Relaxed structures from a DFT study of these cases:
- a Ga vacancy with added 3 H near the interface of amorphous SiO2 on amorphous InGaZnO4
- a Ga vacancy near the interface of amorphous SiO2 on amorphous InGaZnO4

They can include metastable forms and reference structures, such as a clean host or a free molecule. Learned potentials proposed many of the starting structures, and made any amorphous part.

A periodic cell (Ga19H3In20O150Si35Zn20, charge +1, net moment 1 μB), relaxed in r2SCAN:
247
Lattice="11 0 0 0 11 0 0 0 26.3236" pbc="T T T"
O 6.85 4.546 0.03
Si 9.27 10.125 0.119
O 7.574 9.995 0.204
O 6.658 1.912 0.418
O 4.586 10.317 0.369
O 9.702 0.585 0.519
O 4.587 3.791 0.575
Zn 0.442 5.804 0.602
O 1.527 7.49 0.554
Zn 8.778 2.194 0.688
O 2.035 2.583 0.73
Ga 6.248 0.181 0.772
O 1.875 10.449 0.808
In 5.412 5.819 0.94
O 9.55 6.017 1.089
O 6.739 7.433 1.176
O 9.964 9.061 1.167
Zn 2.957 3.97 1.927
Ga 0.823 8.845 1.879
In 8.697 7.586 2.053
In 1.722 1.096 2.17
O 9.056 3.197 2.303
O 1.032 4.831 2.279
Zn 4.468 9.537 2.465
O 6.078 10.939 2.568
O 4.314 5.491 2.692
O 2.487 8.566 2.849
Ga 10.641 3.75 2.986
O 3.398 0.039 3.185
O 6.052 3.025 3.178
O 10.776 7.601 3.172
O 0.609 10.414 3.173
O 3.139 2.632 3.338
O 0.511 2.206 3.553
Zn 3.529 7.09 3.592
Zn 7.867 2.609 3.675
In 4.935 1.374 3.79
Ga 5.586 4.663 3.823
O 8.103 8.656 3.819
O 7.09 5.765 4.019
Zn 0.702 6.054 3.961
O 5.003 8.347 3.961
Ga 2.174 9.992 4.149
Zn 7.253 10.403 4.066
O 8.486 0.875 4.432
O 10.239 4.708 4.59
In 10.626 0.693 4.742
Zn 6.635 7.543 4.662
O 2.387 6.258 4.913
In 9.912 8.332 4.948
Ga 2.477 2.335 5.04
O 5.748 0.005 5.334
O 1.842 0.633 5.392
O 4.851 4.829 5.501
O 7.325 3.256 5.649
O 4.309 2.189 5.722
In 8.278 5.181 5.676
O 2.709 9.107 5.672
Zn 4.813 9.242 5.808
O 10.776 9.922 5.861
O 1.866 3.676 6.167
Ga 3.148 5.052 6.202
O 0.231 7.094 6.158
Zn 10.874 3.789 6.326
O 8.614 7.251 6.281
O 10.168 1.966 6.396
In 8.04 1.385 6.527
Ga 1.955 7.622 6.494
O 6.111 7.934 6.616
Ga 5.628 3.57 6.729
Ga 4.715 0.818 6.981
O 8.205 10.358 7.153
In 2.072 10.561 7.296
O 9.518 4.898 7.393
O 3.195 6.5 7.363
O 6.115 1.83 7.64
Ga 7.641 8.609 7.555
O 4.352 10.1 7.573
O 6.661 4.991 7.652
Ga 10.167 6.743 7.662
Zn 10.079 9.993 7.708
O 4.035 4.015 7.874
Zn 5.271 6.645 7.856
O 3.08 1.274 7.988
O 1.679 8.646 8.178
Zn 10.438 1.769 8.436
Ga 2.554 2.947 8.424
O 0.428 0.113 8.493
O 8.489 2.247 8.523
O 9.416 8.261 8.514
O 0.726 3.255 8.712
Ga 8.011 4.152 8.737
O 0.532 6.138 8.822
O 6.96 8.817 9.316
In 2.417 6.982 9.419
O 4.499 7.524 9.449
Ga 6.765 1.556 9.462
In 4.92 9.53 9.629
Ga 10.882 4.633 9.659
Zn 4.849 4.154 9.795
O 6.621 3.386 9.947
Zn 1.066 9.62 9.991
O 5.336 0.527 10.08
O 9.097 4.775 10.069
O 3.263 2.932 10.216
H 6.749 6.865 10.326
In 8.658 9.021 10.548
O 3.561 5.504 10.604
O 2.953 10.058 10.637
O 10.359 10.221 10.72
O 7.821 0.861 10.934
O 6.454 6.13 10.884
In 3.359 1.028 10.979
H 9.02 6.316 10.988
O 1.514 7.953 11.12
O 9.833 2.365 11.322
O 0.683 4.845 11.32
Zn 2.494 4.129 11.535
Ga 4.792 6.628 11.485
O 9.298 7.135 11.467
Ga 10.681 0.753 11.739
In 7.837 2.949 11.805
O 1.382 1.46 11.902
O 4.754 8.412 12.043
H 7.224 5.366 12.144
O 5.816 2.482 12.396
In 0.328 6.765 12.39
O 7.613 9.254 12.388
Zn 10.722 3.71 12.56
O 7.546 4.737 12.836
In 2.766 8.905 12.751
Zn 7.997 0.142 13.021
O 3.73 0.996 13.064
O 4.595 5.599 13.151
O 9.962 10.938 13.278
O 2.252 6.784 13.422
Zn 8.541 7.76 13.356
Ga 5.853 9.123 13.435
O 6.101 0.01 13.521
Si 5.255 1.418 13.521
O 2.493 4.056 13.466
O 10.307 5.37 13.606
O 10.408 8.286 13.579
O 8.284 2.018 13.794
O 1.367 10.077 13.751
Si 3.131 5.511 13.938
In 1.956 1.854 13.955
O 10.905 2.533 14.049
In 5.935 4.094 14.112
Si 10.813 9.774 14.08
O 6.809 7.768 14.352
O 4.173 9.194 14.479
O 5.223 2.314 14.848
Si 9.476 2.405 14.842
Si 9.792 5.317 15.147
O 9.093 3.885 15.415
O 8.715 6.527 15.39
O 3.412 5.561 15.518
O 6.325 5.359 15.598
Si 7.086 6.737 15.619
O 10.283 9.891 15.613
O 2.181 1.998 15.92
O 9.699 1.411 16.085
O 0.068 5.507 16.112
Si 4.117 9.678 16.051
O 5.414 10.611 16.265
O 2.783 10.494 16.445
O 7.9 10.657 16.632
Si 9.494 10.895 16.611
O 6.715 7.456 17.019
Si 2.526 0.978 17.096
O 4.442 3.711 17.065
Si 3.623 5.086 17.057
O 4.264 8.443 17.071
Si 6.515 0.161 17.301
O 6.365 1.772 17.45
Si 0.583 5.418 17.632
O 2.129 4.936 17.689
Si 5.314 7.494 17.854
O 3.833 1.377 17.983
Si 4.996 2.497 17.958
O 4.517 6.097 17.958
O 10.057 10.673 18.1
O 1.323 0.952 18.169
O 0.475 6.916 18.256
O 10.622 4.434 18.49
O 6.355 10.548 18.797
Si 10.987 0.651 18.989
O 10.1 1.976 19.27
O 5.742 8.055 19.324
O 5.315 3.072 19.446
O 2.496 8.009 19.598
Si 1.028 7.324 19.707
Si 10.361 3.478 19.767
Si 5.773 9.574 19.933
O 4.222 9.874 20.314
O 0.367 10.98 20.4
O 3.114 4.126 20.454
O 0.051 8.368 20.469
O 1.168 5.986 20.595
O 0.666 3.438 20.721
Si 4.681 3.853 20.688
O 9.108 4.005 20.677
O 5.347 5.319 20.921
Si 3.238 8.721 20.856
Si 1.723 4.573 21.117
Si 0.551 9.674 21.307
O 6.571 9.74 21.328
O 3.994 7.568 21.723
O 2.094 9.432 21.75
O 4.876 2.989 22.043
Si 5.007 6.372 22.098
Si 8.773 3.931 22.255
O 7.472 3.022 22.534
O 6.423 7.011 22.511
O 1.882 4.739 22.716
O 10.731 9.867 22.669
Si 6.64 10.361 22.837
O 5.978 0.833 22.922
O 8.503 5.408 22.92
O 8.864 8.049 22.877
Si 6.037 2.432 23.009
O 10.084 3.403 23.042
O 8.226 10.599 23.12
Si 7.845 6.858 23.214
O 4.362 5.53 23.357
Si 9.369 9.507 23.408
Si 2.903 5.05 23.911
O 5.979 9.423 23.969
O 5.721 2.917 24.531
Si 10.513 3.429 24.603
O 0.684 2.333 24.814
O 2.93 3.676 24.792
O 2.384 6.329 24.785
O 7.61 6.874 24.84
O 9.653 9.501 24.998
O 2.819 9.092 25.148
O 2.953 0.925 25.223
O 10.868 4.922 25.203
Si 2.182 2.378 25.439
O 9.097 3.173 25.397
In 8.697 5.27 25.727
In 6.272 8.392 25.668
Si 2.745 7.572 25.762
Si 3.043 10.476 25.992
Si 5.891 3.23 26.1
O 4.31 7.32 26.264

A periodic cell (Ga19H3In20O150Si35Zn20), relaxed in r2SCAN:
247
Lattice="11 0 0 0 11 0 0 0 26.3236" pbc="T T T"
O 4.326 7.448 0.001
Si 9.361 10.061 0.04
O 9.932 0.52 0.201
O 7.697 10.058 0.229
Zn 9.004 2.1 0.449
O 6.85 2.011 0.469
Zn 0.512 5.907 0.513
O 4.691 3.803 0.626
O 1.54 7.644 0.551
Ga 6.357 0.267 0.698
O 2.096 2.599 0.731
In 5.449 5.904 0.972
O 9.624 6.053 1.037
O 6.813 7.466 1.072
O 9.989 9.036 1.145
O 3.058 10.631 1.075
Zn 3.024 4.014 1.924
O 9.245 3.159 2.034
Ga 0.689 8.756 2.042
In 8.702 7.561 2.055
In 2.016 1.106 2.209
O 1.15 4.918 2.163
O 5.869 10.975 2.428
Zn 4.175 9.665 2.555
O 4.293 5.534 2.699
Ga 10.793 3.759 2.768
O 0.7 10.564 2.805
O 2.316 8.535 3.024
Zn 7.914 2.592 3.229
O 6.084 3.004 3.238
O 10.654 7.63 3.248
O 3.266 2.631 3.328
O 0.644 2.271 3.494
O 3.332 0.02 3.72
Zn 3.547 7.14 3.692
O 8.073 8.739 3.669
Ga 5.548 4.652 3.829
O 7.016 5.79 3.779
Zn 7.278 10.449 3.763
Zn 0.693 6.128 3.91
O 4.975 8.456 3.935
In 4.988 1.362 3.955
O 8.529 0.966 4.142
O 10.242 4.738 4.285
Ga 1.875 9.935 4.315
In 10.615 0.781 4.585
Zn 6.622 7.591 4.593
Ga 2.458 2.332 5.01
O 2.317 6.331 4.967
In 9.713 8.502 5.101
O 6.172 0.12 5.281
In 8.362 5.162 5.326
O 0.179 9.885 5.279
O 4.802 4.836 5.508
O 1.632 0.829 5.624
O 7.265 3.416 5.749
O 4.181 2.075 5.82
O 2.741 9.137 5.8
Zn 4.836 9.531 5.752
O 1.754 3.762 5.923
O 8.277 7.18 5.887
Zn 10.857 3.777 5.988
O 9.999 2.024 6.222
Ga 3.073 5.014 6.238
In 7.823 1.334 6.262
O 0.094 7.271 6.273
Ga 1.885 7.645 6.491
O 5.923 8.068 6.553
O 8.609 9.854 6.637
Ga 5.689 3.771 6.854
O 9.667 4.941 6.965
In 2 10.581 7.314
Ga 4.51 1.231 7.444
O 3.044 6.48 7.417
Ga 7.577 8.438 7.357
O 4.299 10.412 7.516
O 6.123 2.083 7.694
Ga 10.199 6.576 7.732
Zn 5.025 6.798 7.716
O 3.808 3.957 7.751
O 6.287 5.259 7.875
Zn 10.581 1.811 8.082
H 9.167 4.633 8.193
O 8.603 1.161 8.325
O 1.645 8.627 8.258
Zn 9.476 10.311 8.311
O 0.336 0.045 8.521
O 2.878 1.33 8.463
O 8.887 7.625 8.512
Ga 2.501 3.155 8.704
O 0.667 3.225 8.879
O 0.409 6.042 9.003
O 6.963 9.307 9.037
O 8.987 4.709 9.228
O 4.478 7.782 9.329
Ga 7.179 4.973 9.435
Ga 7.232 1.433 9.493
In 2.297 6.922 9.474
In 4.941 9.807 9.495
Zn 0.677 9.35 9.805
O 5.557 0.787 9.946
Ga 10.772 4.483 10.011
O 6.855 3.262 10.145
O 9.815 9.793 10.292
O 3.169 2.937 10.512
O 3.622 5.681 10.528
In 8.147 8.316 10.456
Zn 5.058 2.625 10.636
O 6.748 6.321 10.641
O 3.178 10.023 10.72
In 2.569 0.931 10.751
Ga 4.984 6.828 10.88
O 8.315 1.024 11.153
O 1.39 8.092 11.156
O 0.965 5.077 11.346
Ga 10.074 0.328 11.38
O 9.918 3.484 11.382
O 0.738 1.039 11.646
H 8.878 6.042 11.649
O 9.256 6.931 11.682
Zn 2.833 4.436 11.751
In 8.039 2.997 12.034
O 4.76 8.177 12.096
H 6.896 5.321 12.29
O 5.745 2.385 12.42
O 7.471 9.087 12.364
In 0.355 6.776 12.464
In 2.798 8.861 12.652
Zn 0.194 3.843 12.847
Zn 7.763 0.073 12.94
O 3.431 1.048 12.853
O 7.302 4.734 12.954
O 9.755 10.688 13.127
O 4.351 5.229 13.244
O 5.849 10.905 13.34
Si 4.978 1.302 13.414
Ga 5.791 8.962 13.42
O 2.234 6.872 13.52
Zn 8.524 7.784 13.485
O 2.091 4.165 13.62
O 10.305 5.409 13.695
O 10.405 8.208 13.725
O 1.281 10.106 13.744
O 8.201 1.924 13.898
In 1.626 1.264 13.953
O 10.825 2.331 14.031
Si 2.956 5.5 14.071
Si 10.716 9.745 14.063
In 5.707 3.965 14.249
O 4.092 9.136 14.443
O 6.786 7.728 14.473
O 4.98 2.119 14.79
Si 9.436 2.353 14.881
Si 9.793 5.301 15.21
O 9.108 3.852 15.408
O 8.689 6.467 15.497
O 3.286 5.633 15.646
O 10.279 9.995 15.602
O 6.283 5.266 15.65
Si 7.058 6.636 15.689
O 2.045 1.767 15.852
Si 4.085 9.572 16.024
O 9.641 1.45 16.196
O 0.073 5.465 16.173
O 5.363 10.542 16.187
O 2.746 10.339 16.486
O 7.852 10.641 16.534
Si 9.436 10.913 16.634
O 4.387 3.677 17.029
O 4.304 8.333 17.021
Si 2.454 0.843 17.081
Si 3.564 5.057 17.129
O 6.724 7.314 17.118
Si 6.459 0.13 17.201
O 6.284 1.739 17.355
Si 0.575 5.387 17.692
O 2.095 4.827 17.796
O 3.761 1.324 17.925
Si 4.923 2.443 17.918
Si 5.304 7.415 17.897
O 4.471 6.038 18.05
O 9.945 10.654 18.137
O 1.285 0.795 18.193
O 0.539 6.907 18.267
O 10.557 4.46 18.538
O 6.342 10.515 18.689
Si 10.932 0.595 19.019
O 10.123 1.969 19.277
O 5.722 8.045 19.339
O 5.258 2.983 19.415
O 2.566 8.076 19.552
Si 1.136 7.32 19.699
Si 10.329 3.474 19.795
Si 5.827 9.584 19.886
O 4.304 9.92 20.334
O 0.271 10.933 20.444
O 0.142 8.315 20.497
O 3.086 3.893 20.56
O 1.369 5.976 20.55
Si 4.676 3.744 20.705
O 9.05 3.962 20.677
O 0.621 3.487 20.756
Si 3.307 8.758 20.831
O 5.241 5.257 20.855
Si 1.751 4.542 21.161
O 6.728 9.82 21.194
Si 0.601 9.637 21.33
O 4.028 7.579 21.684
O 2.168 9.488 21.71
Si 5.016 6.348 22.028
O 4.997 2.921 22.057
Si 8.803 3.921 22.275
O 6.484 6.911 22.317
O 7.561 2.959 22.618
O 8.896 8.006 22.737
O 10.854 9.747 22.737
Si 6.799 10.329 22.745
O 1.895 4.801 22.753
O 8.523 5.391 22.927
O 6.085 0.766 22.976
O 10.18 3.458 22.98
O 8.385 10.593 23.029
Si 6.122 2.371 23.069
Si 7.846 6.857 23.142
O 4.387 5.57 23.332
Si 9.428 9.412 23.365
O 6.236 9.203 23.728
Si 2.925 5.169 23.938
Si 10.606 3.55 24.537
O 5.774 2.862 24.582
O 0.769 2.455 24.784
O 2.446 6.493 24.773
O 7.601 6.908 24.754
O 2.978 3.826 24.862
O 9.609 9.285 24.96
O 3.013 1.038 25.134
O 10.941 5.046 25.117
O 2.874 9.254 25.168
O 9.178 3.284 25.301
Si 2.252 2.473 25.441
In 6.332 8.515 25.627
In 8.73 5.359 25.678
Si 2.785 7.73 25.79
Si 3.478 10.629 25.837
O 5.118 10.479 25.899
Si 5.996 3.279 26.134
O 6.887 4.641 26.307

A periodic cell (Ga19H3In20O150Si35Zn20), relaxed in r2SCAN:
247
Lattice="11 0 0 0 11 0 0 0 26.3236" pbc="T T T"
O 6.916 4.633 0.022
Si 9.37 10.049 0.047
O 9.955 0.507 0.15
O 7.71 10.054 0.246
O 6.894 2.013 0.527
Zn 9.065 2.095 0.45
Zn 0.525 5.923 0.534
O 4.715 3.792 0.642
O 1.559 7.653 0.555
Ga 6.378 0.267 0.708
O 2.102 2.611 0.73
In 5.463 5.899 0.985
O 9.638 6.072 1.043
O 6.823 7.463 1.083
O 3.073 10.636 1.069
O 10.003 9.049 1.168
Zn 3.034 4.037 1.926
O 9.301 3.176 2.018
In 8.709 7.568 2.07
Ga 0.703 8.777 2.059
In 2.036 1.118 2.204
O 1.164 4.941 2.185
O 5.885 10.989 2.434
Zn 4.187 9.679 2.55
O 4.316 5.547 2.716
Ga 10.817 3.784 2.81
O 0.712 10.595 2.804
O 2.324 8.566 3.033
Zn 7.933 2.615 3.168
O 3.273 2.647 3.295
O 6.119 3.052 3.264
O 10.661 7.642 3.254
O 0.677 2.299 3.523
O 3.366 0.036 3.709
Zn 3.552 7.163 3.687
O 8.076 8.766 3.665
O 7.059 5.816 3.791
Zn 7.304 10.488 3.778
In 5 1.403 3.928
Ga 5.58 4.693 3.868
Zn 0.691 6.152 3.945
O 4.991 8.471 3.925
O 8.546 1.018 4.13
O 10.248 4.756 4.332
Ga 1.885 9.99 4.33
In 10.624 0.814 4.609
Zn 6.633 7.611 4.596
Ga 2.431 2.372 4.972
O 2.333 6.351 4.963
In 9.714 8.518 5.09
O 6.188 0.185 5.272
O 0.172 9.902 5.27
In 8.377 5.195 5.378
O 4.849 4.933 5.547
O 1.668 0.824 5.579
O 4.19 2.178 5.75
Zn 4.84 9.56 5.699
O 7.255 3.482 5.834
O 2.745 9.152 5.792
O 1.761 3.796 5.932
O 8.269 7.22 5.903
Zn 10.862 3.857 6.082
O 9.999 2.089 6.215
Ga 3.095 5.05 6.235
O 0.085 7.235 6.244
In 7.827 1.391 6.258
Ga 1.871 7.671 6.473
O 5.912 8.108 6.557
O 8.607 9.912 6.572
Ga 5.7 3.848 6.926
O 9.631 4.991 7.078
Ga 4.484 1.311 7.342
Ga 7.565 8.525 7.335
In 2.055 10.604 7.33
O 3.033 6.515 7.422
O 4.322 10.485 7.414
O 6.101 2.102 7.733
O 3.832 4.02 7.75
Zn 5.009 6.847 7.728
Ga 10.205 6.658 7.768
O 6.26 5.32 7.997
Zn 10.588 1.852 8.072
O 1.55 8.614 8.197
Zn 9.61 10.322 8.173
O 8.604 1.179 8.318
O 2.888 1.424 8.335
H 9.063 4.834 8.336
O 0.363 0.116 8.409
O 8.915 7.782 8.494
Ga 2.509 3.191 8.67
O 0.662 3.304 8.826
O 6.939 9.436 8.976
O 0.344 6.09 9.101
O 4.479 7.846 9.344
Ga 7.186 1.385 9.445
O 8.902 4.962 9.372
In 4.874 9.88 9.391
In 2.248 6.996 9.453
Ga 7.063 5.005 9.595
Zn 0.925 9.514 9.884
O 5.54 0.772 10.037
Ga 10.742 4.456 10.012
O 6.832 3.243 10.181
O 9.957 9.871 10.202
O 2.886 10.149 10.163
In 8.246 8.635 10.4
O 3.179 2.954 10.487
O 3.534 5.735 10.51
Zn 5.045 2.594 10.686
In 2.516 0.983 10.818
H 9.175 6.283 10.774
O 6.574 6.303 10.852
Ga 4.826 6.931 10.938
O 8.253 0.916 11.144
O 1.459 8.075 11.225
Ga 10.079 0.389 11.309
O 9.801 3.457 11.337
O 0.621 1.28 11.422
O 0.893 4.979 11.417
O 9.217 6.96 11.476
Zn 2.783 4.443 11.691
In 7.972 2.87 12.028
O 4.45 8.238 12.18
O 7.287 8.919 12.257
In 0.238 6.761 12.395
O 5.806 2.361 12.49
Zn 7.513 6.719 12.623
O 3.478 1.059 12.802
Zn 0.073 3.756 12.805
Zn 7.798 10.862 12.916
O 9.775 10.535 12.984
O 7.403 4.672 13.121
In 2.49 8.643 13.104
O 4.288 4.99 13.212
Si 5.006 1.231 13.41
Ga 5.669 8.907 13.404
O 5.87 10.833 13.39
O 2.166 6.537 13.541
O 2.078 3.848 13.667
O 10.256 5.43 13.691
O 0.248 8.366 13.72
H 8.054 4.573 13.84
O 1.373 10.576 13.794
O 8.244 1.835 13.907
Si 10.888 9.902 14.014
O 10.856 2.296 14.071
Si 2.918 5.224 14.093
In 1.89 1.646 14.2
In 5.651 3.865 14.331
O 6.573 7.417 14.257
O 4.017 9.088 14.582
O 4.867 2.017 14.807
Si 9.454 2.329 14.887
Si 9.794 5.339 15.23
O 9.087 3.867 15.322
O 8.651 6.446 15.549
O 10.27 10.05 15.506
O 3.343 5.394 15.636
Si 7.014 6.574 15.618
O 6.348 5.133 15.701
Si 4.047 9.601 16.14
O 9.636 1.488 16.247
O 2.051 1.953 16.175
O 0.08 5.428 16.187
O 5.385 10.488 16.25
O 2.741 10.454 16.535
O 7.885 10.624 16.525
Si 9.468 10.92 16.601
O 6.584 7.393 16.942
O 4.435 3.597 17.149
Si 6.509 0.083 17.232
Si 3.585 4.959 17.174
O 4.173 8.386 17.18
Si 2.484 0.894 17.282
O 6.326 1.691 17.4
Si 0.582 5.341 17.713
O 2.105 4.789 17.818
Si 5.261 7.42 17.883
Si 4.999 2.384 18.044
O 4.479 6.014 18.017
O 3.836 1.268 18.11
O 10.014 10.621 18.085
O 0.54 6.857 18.295
O 1.354 0.747 18.42
O 10.567 4.397 18.54
O 6.43 10.459 18.716
Si 10.911 0.54 19.078
O 10.098 1.919 19.303
O 5.786 7.985 19.318
O 5.375 2.947 19.518
O 2.575 8.034 19.564
Si 1.162 7.255 19.724
Si 10.337 3.423 19.808
Si 5.877 9.521 19.89
O 4.344 9.871 20.293
O 1.435 5.893 20.529
O 0.109 10.838 20.508
O 3.114 3.778 20.572
O 0.174 8.22 20.561
O 9.069 3.941 20.688
O 0.641 3.425 20.756
Si 4.708 3.71 20.767
Si 3.317 8.752 20.821
O 5.197 5.252 20.873
Si 1.787 4.463 21.164
O 6.751 9.763 21.212
Si 0.592 9.573 21.368
O 4.03 7.588 21.703
O 2.183 9.529 21.664
Si 5.011 6.351 22.046
O 5.026 2.93 22.14
Si 8.824 3.902 22.287
O 6.489 6.9 22.307
O 7.604 2.915 22.636
O 1.936 4.761 22.749
O 8.904 7.965 22.748
O 10.907 9.642 22.809
Si 6.84 10.298 22.754
O 8.508 5.364 22.93
O 6.127 0.738 22.976
O 10.215 3.475 22.983
O 8.432 10.554 23.021
Si 6.169 2.34 23.111
Si 7.839 6.831 23.151
O 4.403 5.582 23.36
Si 9.449 9.357 23.391
O 6.275 9.184 23.744
Si 2.938 5.167 23.949
Si 10.631 3.559 24.544
O 5.835 2.817 24.629
O 0.794 2.462 24.777
O 2.445 6.498 24.764
O 7.588 6.877 24.76
O 3.005 3.833 24.88
O 9.588 9.227 24.987
O 3.035 1.044 25.134
O 10.962 5.051 25.131
O 2.901 9.255 25.165
O 9.2 3.284 25.299
Si 2.273 2.477 25.445
In 6.344 8.507 25.645
In 8.748 5.355 25.696
Si 2.798 7.731 25.789
Si 3.499 10.632 25.835
O 5.141 10.486 25.899
Si 6.034 3.268 26.175
O 4.339 7.436 26.319

A periodic cell (Ga19H3In20O150Si35Zn20), relaxed in r2SCAN:
247
Lattice="11 0 0 0 11 0 0 0 26.3236" pbc="T T T"
O 6.918 4.622 0.021
Si 9.365 10.033 0.047
O 9.952 0.491 0.143
O 7.705 10.041 0.244
Zn 9.065 2.081 0.441
O 6.891 1.999 0.517
Zn 0.525 5.905 0.536
O 1.553 7.64 0.547
O 4.713 3.783 0.634
Ga 6.374 0.254 0.708
O 2.111 2.598 0.726
In 5.465 5.886 0.992
O 9.637 6.056 1.039
O 6.826 7.449 1.078
O 3.075 10.624 1.063
O 9.998 9.033 1.166
Zn 3.036 4.024 1.928
O 9.303 3.151 2.015
In 8.709 7.547 2.074
Ga 0.701 8.757 2.051
In 2.042 1.103 2.202
O 1.161 4.919 2.181
O 5.882 10.969 2.432
Zn 4.19 9.655 2.547
O 4.321 5.526 2.723
Ga 10.814 3.763 2.812
O 0.713 10.578 2.795
O 2.327 8.544 3.017
Zn 7.925 2.594 3.154
O 6.109 3.024 3.248
O 10.663 7.623 3.248
O 3.271 2.635 3.3
O 0.682 2.281 3.522
O 3.366 0.015 3.702
Zn 3.546 7.142 3.692
O 8.074 8.741 3.669
O 7.074 5.772 3.8
Zn 7.296 10.458 3.778
In 4.996 1.382 3.933
Ga 5.589 4.665 3.874
Zn 0.674 6.127 3.943
O 4.994 8.443 3.919
O 8.54 0.992 4.115
O 10.251 4.727 4.337
Ga 1.884 9.961 4.314
In 10.62 0.784 4.59
Zn 6.636 7.569 4.59
Ga 2.42 2.362 4.971
O 2.317 6.321 4.957
In 9.713 8.48 5.1
O 6.185 0.163 5.276
O 0.172 9.873 5.259
In 8.382 5.144 5.422
O 1.663 0.805 5.562
O 4.856 4.918 5.553
Zn 4.828 9.526 5.7
O 4.178 2.159 5.751
O 7.222 3.437 5.81
O 2.738 9.118 5.771
O 8.263 7.176 5.891
O 1.768 3.764 5.985
Zn 10.858 3.849 6.106
In 7.831 1.376 6.237
O 10.002 2.053 6.199
Ga 3.1 5.042 6.23
O 0.051 7.194 6.266
Ga 1.838 7.646 6.47
O 5.901 8.076 6.548
O 8.601 9.86 6.569
Ga 5.712 3.839 6.941
O 9.586 4.865 7.139
Ga 4.478 1.29 7.336
Ga 7.544 8.487 7.334
In 2.044 10.595 7.293
O 3.043 6.513 7.404
O 4.306 10.467 7.417
O 6.091 2.084 7.743
Ga 10.1 6.532 7.748
Zn 5.017 6.823 7.737
O 3.86 4.025 7.762
O 6.314 5.307 8.005
Zn 10.581 1.837 8.057
O 1.583 8.633 8.168
Zn 9.583 10.3 8.157
O 8.598 1.156 8.303
O 2.873 1.419 8.329
O 0.348 0.09 8.392
O 8.806 7.645 8.483
Ga 2.51 3.193 8.634
O 0.665 3.281 8.853
O 0.401 6.101 9.002
O 6.926 9.428 8.975
O 4.469 7.845 9.342
Ga 7.162 1.363 9.404
In 2.269 7.032 9.425
In 4.864 9.883 9.405
Ga 7.166 5.052 9.586
Zn 0.921 9.521 9.826
Ga 10.796 4.558 9.923
O 8.979 5.213 9.922
O 5.519 0.794 10.036
O 9.905 9.74 10.12
O 6.902 3.259 10.15
O 2.877 10.167 10.201
In 8.178 8.494 10.391
O 3.158 2.971 10.476
O 3.513 5.741 10.492
Zn 5.053 2.638 10.636
H 9.065 5.997 10.62
In 2.459 1.012 10.791
O 6.564 6.331 10.85
Ga 4.819 6.919 10.939
O 8.234 0.89 11.118
O 0.462 1.213 11.215
H 10.594 2.422 11.236
O 1.435 8.104 11.185
Ga 9.988 0.176 11.257
O 9.975 3.235 11.293
O 0.819 5.042 11.422
O 9.167 7.045 11.579
Zn 2.732 4.48 11.659
In 7.985 2.834 11.99
O 4.417 8.236 12.164
O 7.191 9.024 12.215
In 0.119 6.889 12.338
O 5.791 2.394 12.461
Zn 7.572 6.708 12.64
O 3.425 1.124 12.757
Zn 0.148 3.95 12.94
Zn 7.737 10.855 12.887
O 9.745 10.482 12.977
O 7.463 4.619 13.084
In 2.486 8.637 13.068
O 4.307 5.052 13.183
Si 4.954 1.274 13.366
Ga 5.646 8.929 13.364
O 5.805 10.882 13.392
O 2.144 6.547 13.49
O 2.109 3.887 13.652
O 10.245 5.514 13.713
O 0.355 8.435 13.738
H 8.078 4.51 13.835
O 1.341 10.706 13.769
O 8.272 1.841 13.873
O 10.877 2.364 14.022
Si 10.909 9.957 14.016
Si 2.941 5.283 14.064
O 6.573 7.419 14.213
In 1.936 1.708 14.26
In 5.651 3.89 14.272
O 4.001 9.109 14.562
O 4.773 2.076 14.755
Si 9.476 2.356 14.85
Si 9.77 5.38 15.248
O 9.086 3.89 15.289
O 10.269 10.07 15.499
O 3.342 5.433 15.615
O 8.628 6.476 15.576
Si 6.988 6.595 15.59
O 6.351 5.139 15.659
Si 4.037 9.641 16.113
O 9.67 1.514 16.205
O 2 2.019 16.236
O 0.059 5.448 16.198
O 5.387 10.509 16.235
O 2.743 10.527 16.485
O 7.887 10.673 16.513
Si 9.472 10.953 16.586
O 6.53 7.426 16.894
O 4.432 3.631 17.136
Si 6.505 0.114 17.218
Si 3.576 4.988 17.152
O 4.132 8.437 17.172
Si 2.477 0.93 17.3
O 6.316 1.723 17.369
Si 0.576 5.358 17.718
O 2.099 4.804 17.796
Si 5.226 7.463 17.858
Si 5 2.419 18.03
O 4.455 6.053 17.996
O 3.839 1.302 18.109
O 10.015 10.647 18.067
O 0.544 6.872 18.303
O 1.371 0.724 18.451
O 10.565 4.412 18.544
O 6.425 10.499 18.706
Si 10.91 0.541 19.083
O 10.109 1.927 19.293
O 5.775 8.021 19.286
O 5.39 2.978 19.5
O 2.582 8.052 19.569
Si 1.177 7.259 19.731
Si 10.338 3.431 19.808
Si 5.872 9.55 19.876
O 4.343 9.899 20.288
O 1.468 5.888 20.514
O 0.078 10.826 20.509
O 3.116 3.752 20.566
O 0.186 8.209 20.581
O 9.069 3.939 20.688
O 0.642 3.431 20.753
Si 4.711 3.721 20.758
Si 3.321 8.779 20.824
O 5.164 5.274 20.858
Si 1.798 4.457 21.158
O 6.751 9.769 21.199
Si 0.588 9.575 21.376
O 4.039 7.619 21.708
O 2.182 9.555 21.662
Si 5.005 6.366 22.042
O 5.048 2.942 22.125
Si 8.83 3.894 22.289
O 6.493 6.89 22.293
O 7.617 2.899 22.636
O 1.943 4.758 22.741
O 8.904 7.957 22.741
Si 6.838 10.294 22.747
O 10.906 9.639 22.818
O 8.508 5.355 22.929
O 6.123 0.735 22.968
O 10.223 3.469 22.98
O 8.43 10.546 23.016
Si 6.176 2.337 23.105
Si 7.838 6.824 23.145
O 4.402 5.589 23.353
Si 9.444 9.349 23.391
O 6.274 9.175 23.735
Si 2.942 5.161 23.946
Si 10.635 3.55 24.543
O 5.838 2.816 24.62
O 0.798 2.453 24.777
O 2.445 6.488 24.762
O 7.582 6.867 24.753
O 3.009 3.821 24.869
O 9.577 9.21 24.986
O 3.037 1.032 25.127
O 10.964 5.043 25.128
O 2.9 9.242 25.16
O 9.202 3.274 25.294
Si 2.278 2.466 25.442
In 6.342 8.497 25.64
In 8.746 5.347 25.691
Si 2.797 7.719 25.788
Si 3.5 10.62 25.83
O 5.141 10.473 25.892
Si 6.033 3.259 26.171
O 4.337 7.423 26.321
